First-principles data

| compound | theory | shortest interfacial Sc–Al bond, adsorbate Sc to surface Al [Å] | shortest adsorbate-surface Sc-Sc bond length [Å] | longest Sc–C bond in the adsorbed species [Å] | longest C-C bond length in the adsorbate [Å] |
|---|---|---|---|---|---|
| ScCp adsorbed on Al/Sc-terminated Al3Sc(111) | rev-vdW-DF2 | 2.77 | 3.69 | 2.48 | 1.43 |